Relaxed structures from a DFT study of W on Hf's site next to a vacancy of Zr in HfZrO4 (Pc); polar orthorhombic phase, Hf and Zr in alternate (001) planes

They can include metastable forms, forms that only their symmetry keeps from distorting, and reference structures, such as a clean host or a free molecule. Many lattices were held, and may come from another functional. Learned potentials proposed many of the starting structures, and made any amorphous part.

A supercell with the defect (23 Hf, 96 O, 1 W and 23 Zr atoms), relaxed in r2SCAN:
143
Lattice="-5.2731 -10.1022 5.0861 -5.25 5.0511 -10.1482 5.2808 -5.0511 -10.1641" pbc="T T T"
O -1.343 -4.85 -16.428
O -1.418 0.188 -16.382
O -0.704 -2.442 -15.645
Hf -2.437 -6.277 -15.203
W 0.213 -3.881 -15.188
Hf -2.435 -1.132 -15.203
O -3.74 -5.19 -13.955
O -1.052 -4.83 -14
O -3.787 -0.174 -13.946
O -1.156 0.182 -13.906
O 0.667 -2.954 -13.486
O -4.532 -7.878 -13.439
O -1.88 -7.206 -13.422
O -4.539 -2.855 -13.439
O -1.939 -2.133 -13.346
Zr -2.788 -8.964 -12.663
Zr -0.104 -6.277 -12.656
Zr -5.394 -6.248 -12.656
Zr 2.536 -3.863 -12.714
Zr -2.769 -3.821 -12.638
Zr -0.147 -1.179 -12.649
Zr -2.775 1.198 -12.643
O 3.895 -4.876 -11.495
O -1.304 -9.888 -11.408
O -4.038 -5.2 -11.394
O 1.275 -5.222 -11.421
O -1.386 -4.87 -11.427
O -4.045 -0.201 -11.36
O -1.406 0.182 -11.368
O -3.87 -10.259 -11.347
O -3.375 -7.843 -10.894
O -5.976 -7.267 -10.862
O -0.7 -7.236 -10.851
O -3.358 -2.826 -10.852
O 1.89 -2.815 -10.949
O -6.004 -2.221 -10.889
O -0.74 -2.197 -10.834
O -3.426 2.208 -10.816
Hf -2.448 -11.207 -10.175
Hf -5.067 -9.019 -10.209
Hf 0.227 -8.925 -10.155
Hf -2.449 -6.227 -10.154
Hf 2.892 -6.155 -10.188
Hf 0.206 -3.88 -10.159
Hf -5.206 1.214 -10.177
Hf -5.093 -3.883 -10.142
Hf -2.474 -1.133 -10.105
O 3.915 -4.729 -9.016
O -1.196 -9.913 -8.89
O 1.431 -5.319 -8.881
O -3.813 -5.229 -8.877
O -6.433 -4.882 -8.866
O -1.188 -4.843 -8.89
O -6.474 0.078 -8.876
O -1.163 0.192 -8.855
O -3.841 -10.338 -8.842
O -3.827 0.049 -8.804
O 3.628 -7.447 -8.543
O -5.434 2.442 -8.477
O -1.938 -12.268 -8.353
O -4.542 -7.94 -8.361
O 0.83 -7.915 -8.354
O -1.89 -7.234 -8.351
O 0.736 -2.909 -8.382
O -4.528 -2.824 -8.392
O -7.203 -7.223 -8.314
O -7.183 -2.214 -8.342
O -1.947 -2.135 -8.322
Zr -0.158 -11.316 -7.591
Zr 2.489 -8.986 -7.592
Zr -2.788 -8.922 -7.606
Zr -5.399 -6.271 -7.605
Zr -0.13 -6.232 -7.625
Zr -8.052 -3.89 -7.597
Zr -2.763 -3.874 -7.623
Zr 2.579 -3.944 -7.617
Zr -5.427 -1.215 -7.594
Zr -0.097 -1.232 -7.632
Zr -2.671 1.188 -7.5
O -9.313 -5.254 -6.355
O -4.044 -10.273 -6.309
O 1.249 -10.286 -6.332
O -1.398 -9.918 -6.321
O -4.027 -5.236 -6.329
O 1.236 -5.247 -6.327
O -6.667 -4.855 -6.315
O -1.395 -4.864 -6.334
O -4.13 -0.094 -6.27
O -1.411 0.137 -6.333
O -3.391 -2.818 -5.855
O -0.725 -12.319 -5.797
O -3.353 -7.888 -5.799
O 1.965 -7.88 -5.843
O -6.007 -7.266 -5.789
O -0.694 -7.255 -5.799
O -8.635 -2.817 -5.845
O 1.894 -2.838 -5.804
O -5.988 -2.212 -5.802
O -0.72 -2.219 -5.818
O -3.418 2.118 -5.658
Hf -2.426 -11.294 -5.057
Hf -5.08 -8.922 -5.062
Hf 0.21 -8.924 -5.071
Hf -7.752 -6.203 -5.072
Hf -2.428 -6.227 -5.071
Hf -5.084 -3.907 -5.076
Hf 0.208 -3.879 -5.084
Hf -2.44 -1.224 -5.077
Hf 0.184 -14.032 -5.009
O -8.954 -5.059 -3.915
O -1.192 0.186 -3.851
O -3.809 -10.28 -3.809
O -1.155 -9.911 -3.805
O -3.786 -5.22 -3.806
O -6.392 -4.918 -3.796
O -1.165 -4.874 -3.8
O -3.815 -0.172 -3.833
O -1.929 -2.187 -3.351
O -4.585 -7.924 -3.273
O -1.931 -7.23 -3.274
O -4.541 -2.874 -3.295
O 0.713 -2.888 -3.281
O -1.947 -12.237 -3.23
O -7.345 -7.218 -3.238
Zr -0.136 -1.174 -2.592
Zr -2.772 -8.929 -2.538
Zr -5.394 -6.227 -2.52
Zr -0.142 -6.239 -2.526
Zr -2.762 -3.847 -2.522
O -4.056 -10.29 -1.264
O -1.427 -9.914 -1.24
O -4.023 -5.256 -1.244
O -1.425 -4.877 -1.237
O -0.818 -2.232 -0.91
O -6.095 -7.321 -0.793
O -3.388 -2.824 -0.755
O -3.392 -7.902 -0.743
Hf -2.446 -11.308 -0.004
Hf -5.082 -8.93 -0.01
Hf -2.467 -6.257 0.008
O -3.828 -10.286 1.241
O -3.848 -5.261 1.279
O -4.581 -7.925 1.766
